Simulation summary

DFT (r2SCAN) predicts that Ag₃Si (No. 65) has a cell volume per atom of 16.7 A^3/atom.

DFT (r2SCAN) gives InGa₃P₂Sb₂ (No. 6) (uniaxial [100] strain of -3%) a lowest Γ-point phonon frequency excluding acoustic modes (imaginary reported as negative) of 17.39 cm⁻¹.

DFT-PBEsol predicts that hexagonal delafossite YCuO₂ (+1.6% uniaxial deformation along [0001], cell otherwise fixed) has a theoretical minimum direct band gap of 2.638 eV.

AM05 predicts that Hf₃Si₄C₇ (No. 160) (with the lattice vectors of Ti₃Si₄C₇) has a theoretical energy gap of 0.70 eV.

vdW-DF-cx predicts that CsKH2I4 (I422) (remark: without LO-TO splitting) has a highest phonon wavenumber at q = 0 (without LO–TO splitting) of 956 cm⁻¹.

hybrid DFT (HSE06) gives CaIn4BiSb (Cm) (remark: doubtful: it relaxed to a cell whose proportions differ from the given one's by over 8%) a theoretical energy gap of 0.00 eV.

DFT-PBEsol gives ScAuZnAl (No. 216) a K_0 of 113 GPa.

hybrid DFT (HSE06) predicts that Mg₂AuAg (No. 225) (initially in the Fm-3m phase) has a mean density of states in a window of roughly ±0.2 eV centred on E_F of 0.243 states/eV per atom and an average band velocity magnitude at E_F of 14.29 10⁵ m/s.